Within MACE-MPA-0 (machine-learned potential), Fe$_{\mathrm{Sn}}$ in trigonal NbSnS$_{2}$Se$_{2}$ (P$\bar{3}$m1) (1 out of 4) (remark: doubtful: it includes the strain energy of another functional's geometry) is found to have a substitution energy E$_{sub}$ of 0.3 eV.

Within r²SCAN, Nb$_{\mathrm{Ta}}$ (4-fold site) in triclinic Ta$_{2}$W$_{2}$S$_{7}$Te (P1) (1 out of 4) (remark: doubtful: it includes the strain energy of another functional's geometry) is found to have a substitution energy E$_{sub}$ of -0.1 eV.

Within r²SCAN, Pd$_{\mathrm{Ni}}$ (4-fold site) in tetragonal Sr$_{2}$IrNi$_{3}$Sn$_{4}$ (P$\bar{4}$m2) (1 out of 12) is found to have a substitution energy E$_{sub}$ of -1.0 eV.

Within GAM, Rh$_{\mathrm{Ti}}$ in monoclinic Ba$_{2}$TiO$_{4}$ (P2$_{1}$/c) (1 out of 4) (remark: doubtful: it includes the strain energy of another functional's geometry) is found to have a substitution energy E$_{sub}$ of 8.5 eV.

Within GGA-PBEsol, Ca$_{\mathrm{Mg}}$ in zinc-blende MgSe (F$\bar{4}$3m) (1 out of 27) is found to have a substitution energy E$_{sub}$ of -0.8 eV.

Ta substituting for Mg in karrooite (MgTi2O5) (Cmcm) (1 in 6) was studied in LDA (remark: doubtful: it includes the strain energy of another functional's geometry), where its substitution energy E$_{sub}$ equals 1.6 eV.

In$_{\mathrm{Zn}}$ in a sheet of SnZnS$_{2}$ (1 out of 8) was studied in r²SCAN, where its substitution energy E$_{sub}$ equals 1.0 eV.

Sn substituting for Ir in L10 VIr (P4/mmm) (1 in 16) was studied in optB88-vdW (remark: doubtful: it includes the strain energy of another functional's geometry), where its substitution energy E$_{sub}$ equals 1.0 eV.

P substituting for S (site 4 of 5) in Cd4Hg3S5Se2 (Cm) (1 in 15) was studied in AM05 (remark: doubtful: it includes the strain energy of another functional's geometry), where its substitution energy E$_{sub}$ equals 1.5 eV.

Mn$_{\mathrm{Co}}$ in monoclinic RuCo$_{2}$CuAl$_{4}$ (C2/m) (1 out of 8) was studied in PET-OMat-S (machine-learned potential), where its substitution energy E$_{sub}$ equals 0.9 eV.

Within r²SCAN, N$_{\mathrm{S}}$ in orthorhombic Rb$_{2}$Cu$_{2}$STe (Amm2) (1 out of 6) is found to have a substitution energy E$_{sub}$ of 3.8 eV.

Zn$_{\mathrm{Pd}}$ in cubic VPd$_{12}$ (Im$\bar{3}$) (1 out of 24) was studied in GGA-PBEsol, where its substitution energy E$_{sub}$ equals -1.2 eV.

Within r2SCAN+SOC, Pb$_{\mathrm{Bi}}$ in tetragonal Ca$_{2}$BiAs (P4/mmm) (1 out of 8) is found to have a substitution energy E$_{sub}$ of 0.2 eV.

Au$_{\mathrm{Zn}}$ (site 1 of 3) in tetragonal YbZn$_{11}$ (I4$_{1}$/amd) (1 out of 22) was studied in HSE (remark: doubtful: it includes the strain energy of another functional's geometry), where its substitution energy E$_{sub}$ equals -0.7 eV.

Sb$_{\mathrm{Sn}}$ in cubic Nb$_{6}$IrSn (Pm$\bar{3}$) (1 out of 4) was studied in PET-OMat-S (machine-learned potential), where its substitution energy E$_{sub}$ equals -0.3 eV.

Within vdW-DF3-opt1, In$_{\mathrm{Mg}}$ in tetragonal MgCu$_{2}$Zn$_{4}$ (I4/mmm) (1 out of 4) is found to have a substitution energy E$_{sub}$ of 0.8 eV.